Compound & Symmetry & Method & Shear modulus of elasticity [GPa] & Young's modulus [GPa] \\
\hline
AgIn2 & Fm-3m & r²SCAN & 17 & 47 \\
Zr2AlSi2 & Immm & r²SCAN & 86 & 214 \\
RuTa11N12 & R32 & r²SCAN & 228 & 562 \\
Tb2Ni2In & Cmmm & r²SCAN & 38 & 99 \\
6H-perovskite Ba3InRu2O9 & - & r²SCAN & 60 & 156 \\
Hf2Ni & I4/mcm & LDA & 22 & 64 \\
Heusler LiAg2In & Fm-3m & r²SCAN & 20 & 54 \\
Mg2Fe2ZrTi(PO4)6 & R3 & r²SCAN+U & 60 & 155 \\